Computed values

## Ni3PdSn4 (P21/m), (012) surface, no spin
r2SCAN results
electron work function: 4.40 eV

## monoclinic Ge2TeSe (Pm)
r²SCAN+rVV10 results
heat of formation: -0.10 eV atom⁻¹